At the PET-MAD-S 1.6 (machine-learned potential) level, TaRh2Ga (P4/mmm) shows a volume of 14.6 Å³ per atom.

According to PBEsol, Cu2Sr2SSeF2 (P4mm, tetragonal) has a volume of 16.9 Å³ per atom.

At the Stillinger-Weber (force field) level, ordered Cd0.75Hg0.25Te (P3m1, trigonal) shows a volume of 33.9 Å³ per atom.

At the HSE06+D3 level, NaCl-type barium oxide shows a volume of 20.9 Å³ per atom.

At the r2SCAN level, scandium nickel borocarbide (ScNi2B2C) (I4/mmm, tetragonal) shows a volume of 10.0 Å³ per atom.

According to PBEsol, Pt2MoSiGe2 (Pmc21, orthorhombic) has a volume of 15.3 Å³ per atom.

At the r2SCAN level, Tl3Cs2IBr4 (Cm, monoclinic) shows a volume of 43.4 Å³ per atom.

At the PBEsol level, In4Au3Sb2 (Immm, orthorhombic) shows a volume of 24.2 Å³ per atom.

According to HSE06, FeNbTi2 (Cmmm, orthorhombic) has a volume of 15.1 Å³ per atom.

According to SevenNet-0 (machine-learned potential), Sn5Si3Ge2 (Cm) has a volume of 28.2 Å³ per atom.

At the HSE06 level, YKSiSe4 (P21, monoclinic) shows a volume of 28.6 Å³ per atom.

At the r2SCAN level, BiMgBaH (P4/nmm, tetragonal) shows a volume of 26.7 Å³ per atom.